First-principles data

DFT-r2SCAN gives Zr<sub>4</sub>VRu<sub>5</sub> (P4/mmm) a C11 of 350 GPa, a C12 of 117 GPa, a C13 of 122 GPa, a C33 of 366 GPa, a C44 of 70.9 GPa and a C66 of 67.6 GPa.